DFT results

With r²SCAN+rVV10, we obtain for Ba2 Ge1 Pd1 Si2 in No. 4 an average volume per atom of 26 A^3/atom.

Calculations on Nb1 Pd1 Si1 in No. 62 with r²SCAN+rVV10 yield an average volume per atom of 15 A^3/atom.